DFT results

compound & symmetry & case & functional & calculated electronic band gap [eV] \\
\hline
IrSnTe4 & #12 & uniaxial [001] strain of +3% & r2SCAN+SOC & 0.00 \\
Nb2FePtSn2 & #122 & +3% (100) biaxial strain, out-of-plane dimension fixed & r2SCANh & 1.14 \\
Ni2SnSb & #187 & - & HISS+SOC & 0.00 \\
Mg2TiO4 & #164 & - & GW (G0W0@HSE06) & 7.25 \\
Cu2ZnSiSSe3 & Cm & +0.8% biaxial strain in the (001) plane & r²SCAN & 0.95 \\
Cs3H2F & #71 & +1.5% (001) biaxial strain & HSE & 3.77 \\
LaAuO2 & #166 & - & v2-sregTM & 2.55 \\
RbScTe2 & #194 & - & HSE & 1.67 \\